Calculated properties

According to WC, a (11-20) slab of rhombohedral InSbTe2 [R3m, #160] (6.4 Å film) has an ionisation energy of 4.26 eV.